First-principles data

* CoNi5Rh2 (I4/mmm, no. 139): r2SCAN magnetic moment 1.0 μB/atom
* C15H9BrCl2O (P-1, no. 2): r2SCAN+rVV10 shifted to the HSE06 gap refractive index at long wavelengths 1.96, electronic permittivity 3.83, refractive index at 589 nm 2.10, birefringence at long wavelengths 0.686, birefringence at 589 nm 0.930, onset of direct absorption at 1 per μm 3.02 eV